{"compound": "substrate-free Hf0.5Zr0.5O2 film with a thickness of 6 cation layers, cut parallel to the (001) plane of the polar Pca21 crystal", "system": "3 OH⁻ attached to the positive polar surface and 3 H⁺ to the negative one per 53 Å², 1×2 in-plane supercell, polar c axis, Hf planes alternating with Zr planes", "method": "one-shot HSE06 on r2SCAN+rVV10 orbitals and geometries", "remark": "this method missed its lab check; sensitive to the arrangement of H; the k-mesh can miss a band edge", "ionisation energy (from the bulk band edge, polarization's positive face) [eV]": 8.12, "ionisation energy (from the bulk band edge, polarization's negative face) [eV]": 7.46}
{"compound": "unsupported 8-cation-layer ZrO2 (-101) slab cleaved from the monoclinic P21/c phase", "system": "HCl adsorbed on both faces, 1 per 35 Å² on each", "method": "one-shot HSE06 on r2SCAN+rVV10 orbitals and geometries", "remark": "not checked against measurements; sensitive to the arrangement of H; the k-mesh can miss a band edge", "ionisation energy (mean of both faces) [eV]": 8.73, "electron affinity (mean of both faces) [eV]": 3.45, "calculated band gap (counting any surface states) [eV]": 5.28}
{"compound": "free-standing (001) slab of tetragonal (P42/nmc) HfO2 with 4 cation layers", "system": "bare slab, lateral cell dimensions optimized, areas based on the original cut, indices in the 3.6 × 3.6 × 5.2 Å basis", "method": "one-shot HSE06 on r2SCAN+rVV10 orbitals and geometries", "remark": "not checked against measurements; the film left that phase as it relaxed, and what it became depends on the search; the k-mesh can miss a band edge", "ionisation energy (mean of both faces) [eV]": 9.36, "electron affinity (mean of both faces) [eV]": 3.27, "calculated band gap (counting any surface states) [eV]": 6.09}